First-principles data

Crystal & Space group & Theory & Remark & Theoretical energy gap [eV] & measured \\
\hline
ordered CdGeAs$_{0.5}$P$_{1.5}$ & C2 & HSE06 & - & 1.4 & - \\
Pt$_2$B & P6$_3$/mmc & r2SCAN & - & 0.0 & - \\
BaTiO3 & Amm2 & TASK & - & 3.1 & BaTiO3 (P4mm): band gap = 3.25 eV \\
Sc$_3$AlO$_6$ & R3 & evGW0 & - & 7.6 & - \\
ErYAl2O6 & Pmc21 & HSE06 & 4f levels left out & 7.5 & - \\
GaGeO$_3$ & P-31m & HSE06 & - & 3.9 & - \\